| formula | space group | system | functional | calculated bandgap [eV] |
|---|---|---|---|---|
| TaW2 | P21/m | - | N12 | 0.0 |
| LaRu2Sb2 | - | (101)-oriented film, about 8 Å thick (on the ordered crystal's own axes), with As for the outermost Sb | DFT-HSE06 | 0.0 |
| YNi4Sb2 | P42/mnm | (100) surface, 3.7 Å film | optPBE-vdW | 0.0 |
| Ta2Nb5 | R-3m | (0001) surface, 19.9 Å film | DFT-HSE06 | 0.0 |
| SrCaSi4(100) | I-4m2 | 10.8 Å film | v2-sregTM | 0.0 |
| SrRuIrGa2(100) | I-4m2 | 6.4 Å film | r²SCAN+SOC | 0.0 |
| Sc3Zr | P-6m2 | (11-20) surface, 8.1 Å film | HISS | 0.0 |
| Pt2GeSi(010) | Pmc21 | 12.0 Å film | DFT-PBEsol | 0.0 |
| TiSnPtSe6 | P312 | two-dimensional structure, 4 layers | vdW-DF3-opt2 | 0.2 |
| In6TeS2Se3 | Cm | two-dimensional structure, 1 layer | rVV10 | 1.2 |
| Fr2SnI4(100) | I4/mmm | 12.3 Å film | DFT-HSE06 | 1.8 |
| GaBiTe2(10-10) | R-3m | 3.8 Å film | TASK | 0.0 |
| PtTeCl2 | P-1 | two-dimensional structure, 2 layers | DFT-HSE06 | 2.1 |
| ScInN2(010) | Pmma | 8.1 Å film | HISS | 1.2 |
| Pb6Se5Te(10-10) | P-3m1 | 3.8 Å film | DFT-PBEsol | 0.6 |
| TiCu3(10-10) | P63/mmc | 9.2 Å film | DFT-HSE06 | 0.0 |